orthorhombic MnFe2Ge2 (001) (space group #51), outermost layer FeGe, subsurface 2 Mn by r2SCAN → work function 4.5 eV